SCAN+rVV10 gives neutral interstitial fluorine in SrRuIrO6 [P312] (27-atom cell) (remark: doubtful: the moment doesn't fit the electron count, so bands are partly filled on this k-mesh) a net spin moment of the cell of 2.584 μB and a largest spin moment on one atom of 1.510 μB.